First-principles data

crystal  system  functional  remark  result
thermal ALD of CoSi2 on Si-terminated CoSi2(111) from Co(iPr-amd)2, then SiH4, then H2  doses: 10 Pa for 2 s then 100 Pa for 10 s then 100 Pa for 10 s, with 5 s purges, iPr-amd: N,N'-diisopropylacetamidinate  a mean-field microkinetic model on rev-vdW-DF2 (worse than guessing on published processes)  this model missed its lab check; growth from the precursor alone may be false; the precursor already loosens a ligand as it lands; the model has no sink for the precursor's carbon, so any that stays limits growth; saturation is unsure, as dense layers rebuild the surface; no growth of CoSi2, with solid SiC favoured; that may be false, as this functional puts deposition too far uphill  net Co atom uptake per ALD cycle at 100 °C 0.00 atoms/nm²; net Si atom uptake per ALD cycle at 100 °C 0.00 atoms/nm²; net Co atom uptake per ALD cycle at 200 °C 0.020 atoms/nm²; net Si atom uptake per ALD cycle at 200 °C 0.041 atoms/nm²
thermal ALD of CoSi on Co/Si-terminated CoSi(100) from Co2(CO)8, then SiH2Cl2  doses: 10 Pa for 2 s then 100 Pa for 10 s, with 5 s purges  a mean-field microkinetic model on RPBE//rev-vdW-DF2 (worse than guessing on published processes)  this model missed its lab check; growth from the precursor alone may be false; the model has no sink for the precursor's carbon, so any that stays limits growth; some by-products' volatility is assumed; unlimited, CVD-like growth from an endless supply of gas, off the film's composition, with solid C favoured  net Co atom uptake per ALD cycle at 100 °C 42 atoms/nm²; net Si atom uptake per ALD cycle at 100 °C 83 atoms/nm²; net Co atom uptake per ALD cycle at 200 °C 30000 atoms/nm²; net Si atom uptake per ALD cycle at 200 °C 2.7 atoms/nm²; net Co atom uptake per ALD cycle at 300 °C 170000 atoms/nm²; net Si atom uptake per ALD cycle at 300 °C 180 atoms/nm²
cobalt thermal ALD on the Co(0001) surface by alternating Co(CO)3(NO) and H2 pulses  doses: 10 Pa for 2 s then 100 Pa for 10 s, with 5 s purges  a mean-field microkinetic model on r2SCAN+rVV10//rev-vdW-DF2 (worse than guessing on published processes)  this model missed its lab check; the model has no sink for the precursor's carbon, so any that stays limits growth; no growth of Co, with solid Co3O4 favoured; that may be false, as this functional puts deposition too far uphill; not yet steady  net Co atom uptake per ALD cycle at 100 °C 0.00 atoms/nm²